When Ti3Sn7O20 (Cmmm) is calculated with r2SCAN, the volume per atom is 12 Å3/atom.
When Li3MgPd4Be16 (P-43m) is calculated with r2SCAN, the volume per atom is 10 Å3/atom.
When CuBe2CoO4 (P6_3/mmc) is calculated with r2SCAN+U, the volume per atom is 8 Å3/atom.
When Nb3Ge2 (P4/mbm) is calculated with r2SCAN, the volume per atom is 17 Å3/atom.
When Pd2PtZnAl2 (Pmc2_1) is calculated with r2SCAN, the volume per atom is 14 Å3/atom.
When Sc2Hf3N4 (P-3m1) is calculated with r2SCAN, the volume per atom is 13 Å3/atom.
When Ba4Mn2O7 (Cmce) is calculated with r2SCAN, the volume per atom is 16 Å3/atom.
We ran r2SCAN on Ta3Be2GaC (F-43m) and found that its volume per atom is 13 Å3/atom.